Within r2SCAN-D4//ωB97X-D3(BJ), gaseous RuHF (name: fluorohydridoruthenium) (remark: not checked against measurements; a ground state's spin is unsure) is found to have a vertical ionization potential of 9.85 eV, an IP_ad of 8.82 eV, an EA_vert of 1.71 eV and an adiabatic electron affinity (EA_a) of 1.78 eV.
gaseous WO2(OH)2 (name: dihydroxodioxotungsten) was studied in CCSD(T)//ωB97X-D3(BJ) (remark: not checked against measurements), where its vertical ionization potential equals 11.35 eV, its IP_ad equals 10.83 eV, its adiabatic electron affinity (EA_a) equals 1.06 eV and its VDE of the anion equals 2.34 eV.
Within B2GP-PLYP-D3(BJ)//ωB97X-D3(BJ), gaseous SnH2(tBu) (name: (tert-butyl)dihydridotin) (remark: not checked against measurements) is found to have a vertical ionization potential of 7.52 eV, an IP_ad of 6.80 eV, an EA_vert of 1.22 eV, an adiabatic electron affinity (EA_a) of 1.81 eV and a VDE of the anion of 2.21 eV.
gaseous MoCl(CO)2 (name: dicarbonylchloromolybdenum) was studied in B2GP-PLYP-D3(BJ)//ωB97X-D3(BJ) (remark: not checked against measurements; a ground state's spin is unsure), where its vertical ionization potential equals 8.53 eV, its IP_ad equals 7.87 eV, its EA_vert equals 2.19 eV and its adiabatic electron affinity (EA_a) equals 2.69 eV.